Formula & Symmetry & Case & Method & Remark & Result \\
\hline
monoclinic BaIn$_{2}$O$_{4}$ & P2$_{1}$/c & - & r2SCAN + SOC & - & undoped Seebeck coefficient at 900 K -865 μV/K \\
orthorhombic C$_{8}$H$_{24}$AuIP$_{2}$ & Cmcm & - & r2SCAN+rVV10 & - & V$_{zz}$ at the Au nucleus 73.1 ×10²¹ V/m²; quadrupole asymmetry parameter for gold 0.06; Au quadrupolar coupling constant C$_{Q}$ (absolute value) 967 MHz; highest Au NQR frequency 484 MHz \\
orthorhombic CsHgPO$_{4}$ & Pnma & - & r2SCAN meta-GGA & - & Hg quadrupolar coupling constant C$_{Q}$ (absolute value) 405 MHz; highest Hg NQR frequency 203 MHz \\
monoclinic Mn$_{4}$Pd$_{5}$Pt & C2/m & - & r2SCAN meta-GGA & - & V$_{zz}$ at the Pt nucleus -10.9 ×10²¹ V/m²; quadrupole asymmetry parameter for platinum 0.97 \\
hexagonal LaCo$_{3}$Zn$_{2}$ & P6/mmm & - & r2SCAN + SOC & - & magnetic anisotropy constant K -0.36 MJ/m³; magnetocrystalline anisotropy energy -0.071 meV per magnetic atom \\
YCu7O12 & Im-3 & at 300 K & r2SCAN meta-GGA & - & κ$_{L}$ 13 W m-1 K-1; lattice contribution to the thermal conductivity with 100 nm grains 6.5 W m-1 K-1; thermal diffusivity due to phonons 3.8 mm²/s \\
monoclinic Ca$_{2}$InN$_{2}$ & C2/m & - & r2SCAN meta-GGA & - & volume 17.4 Å^3/atom \\
tetragonal BaTiO$_{3}$ & - & lanthanum atom occupying a barium lattice site, in the growth that favours it most & r2SCAN with HSE06 band edges & further charges may be stable; By its imaginary polar vibration the perfect crystal would distort at 0 K, and these numbers are for the undistorted form & defect formation energy ΔH$_{D}$,q (q = +1, E$_{F}$ = E$_{V}$) -3.17 eV; defect formation energy ΔH$_{D}$,q (q = 0, E$_{F}$ = E$_{V}$) 0.14 eV \\